First-principles data

- isolated slab with 6 metal-atom layers built from bulk ferroelectric Pca21 ZrO2 in the (010) orientation, polar axis c, with 2 H2O taken up on each face per 27 Å² cell: HSE06 on r2SCAN+rVV10 geometries (remark: not checked against measurements; the bare film is only metastable; sensitive to the arrangement of H) ΔIP vs. bare film (bulk VBM reference, mean of both surfaces) -0.41 eV
- isolated slab with 5 metal-atom layers built from bulk ferroelectric Pca21 HfO2 in the (111) orientation, polar axis c, with 3 HCl taken up on each face per 45 Å² cell: one-shot HSE06 on r2SCAN+rVV10 orbitals and geometries (remark: not checked against measurements; sensitive to the arrangement of H) ΔIP vs. bare film (bulk VBM reference, mean of both surfaces) 0.65 eV
- isolated slab with 8 metal-atom layers built from bulk ferroelectric Pca21 Hf0.5Zr0.5O2 in the (101) orientation, polar axis c, Hf and Zr in alternate planes, at +1.5% biaxial strain, with 1 × (OH⁻ added on the positive face and H⁺ added on the negative face) per 38 Å² cell: r2SCAN+rVV10 (remark: not checked against measurements; the bare film is only metastable; sensitive to the arrangement of H) ΔIP vs. bare film (bulk VBM reference, mean of both surfaces) 0.15 eV
- a free-standing (001) film of 6 cation layers cut from θ (C2/m) Al2O3, indexed on a 11.8 × 2.9 × 5.6 Å cell, 2×1 cell, with 2 H2O taken up on each face per 34 Å² cell: one-shot HSE06 on r2SCAN+rVV10 orbitals and geometries (remark: not checked against measurements; sensitive to the arrangement of H) ΔIP vs. bare film (bulk VBM reference, mean of both surfaces) -3.18 eV